| crystal | system | functional | remark | result |
|---|---|---|---|---|
| amorphous InGaZnO4 | interstitial H (charge 0; as H on metal; nearest metals Zn at 1.8 Å, Zn at 2.4 Å, Ga at 2.4 Å, In at 2.5 Å and In at 2.9 Å) | HSE06 on r2SCAN geometries | not checked against measurements; a learned potential made the glass; this form is never the stable one in HSE06 | standard deviation of the full EPR spectrum due to In, Ga and H hyperfine splittings 21.0 mT; rms EPR linewidth ΔB_rms (whole pattern, In, Ga and H hyperfine structure, top-contributing nucleus left out) 10.8 mT; fractional spin participation ratio in a supercell of approximately 170 atoms 0.033 |
| amorphous Ga-Zn oxide (Ga:Zn = 2:1) | O vacancy (charge +1; the missing O was bonded to 3 Ga; nearest metals Ga at 1.6 Å, Ga at 1.9 Å, Ga at 2.1 Å, Zn at 3.2 Å and Ga at 3.2 Å) | r2SCAN | not checked against measurements; a learned potential made the glass; this form is never the stable one in HSE06 | standard deviation of the full EPR spectrum due to In, Ga and H hyperfine splittings 77.1 mT; rms EPR linewidth ΔB_rms (whole pattern, In, Ga and H hyperfine structure, top-contributing nucleus left out) 53.0 mT; fractional spin participation ratio in a supercell of approximately 170 atoms 0.045 |
| amorphous In-Ga-Zn-O (In:Ga:Zn = 1:3:6) | O vacancy holding one H (charge 0; as H on metal; the missing O was bonded to 4 Zn; nearest metals Zn at 2.0 Å, Zn at 2.0 Å, Zn at 2.0 Å, Zn at 2.2 Å and Zn at 3.2 Å) | r2SCAN | not checked against measurements; a learned potential made the glass; it may ionize in a larger cell; this form is never the stable one in HSE06 | standard deviation of the full EPR spectrum due to In, Ga and H hyperfine splittings 3.5 mT; rms EPR linewidth ΔB_rms (whole pattern, In, Ga and H hyperfine structure, top-contributing nucleus left out) 2.9 mT; fractional spin participation ratio in a supercell of approximately 150 atoms 0.049 |
| non-crystalline Ga-Zn oxide of metal composition Ga:Zn = 5:1 | interstitial H (charge 0; as H on metal; nearest metals Zn at 1.9 Å, Ga at 1.9 Å, Ga at 2.2 Å, Ga at 2.9 Å and Zn at 2.9 Å) | LAK on r2SCAN geometries | not checked against measurements; a learned potential made the glass; this form is never the stable one in HSE06 | standard deviation of the full EPR spectrum due to In, Ga and H hyperfine splittings 19.7 mT; rms EPR linewidth ΔB_rms (whole pattern, In, Ga and H hyperfine structure, top-contributing nucleus left out) 4.5 mT; fractional spin participation ratio in a supercell of approximately 170 atoms 0.031 |